DFT results

Hf₅CuSn₃ (P6₃/mcm, no. 193) (+2% biaxial strain in the (0001) plane) was studied in SevenNet-0 (machine-learned potential), where its atomic volume equals 21.1 Å^3/atom.
TaVO₅ (P2/m, no. 10) (+1% biaxial strain in the (001) plane) was studied in HSEsol, where its calculated direct gap Eg,dir equals 2.586 eV.
ordered Ge₀.₅Si₀.₅O₂ (Cmmm, no. 65) (+3% biaxial strain in the (001) plane, other dimensions held) was studied in DFT-PBEsol, where its strain-induced change in total energy equals 22.23 meV atom⁻¹ and its mean in-plane stress (negative in compression) equals 13.00 GPa.
Within DFT-PBEsol, ordered W₀.₇₅Mo₀.₂₅O₃ (P4/mmm, no. 123) is found to have a calculated direct gap Eg,dir of 0.233 eV.
HfMoSi (Pnma, no. 62) was studied in PET-MAD-S 1.6 (machine-learned potential), where its atomic volume equals 16.5 Å^3/atom.
Cs2Au4CdS4 (Ibam) was studied in DFT-PBE, where its hole conductivity effective mass (directional harmonic mean) equals 2.521 m0.
Within DFT-PBEsol, a 2D form of vanadium(IV) selenide (+2.4% biaxial strain in its plane) (remark: not the ground state; doubtful) is found to have a density of states within about 0.2 eV of the Fermi energy of 0.562 states/eV per atom.
ordered Zr₀.₅Ti₀.₅Si₂ (F222, no. 22) (+0.8% biaxial strain in the (001) plane) was studied in DFT-PBE, where its density of states within about 0.2 eV of the Fermi energy equals 0.367 states/eV per atom and its mean in-plane stress (negative in compression) equals 2.265 GPa.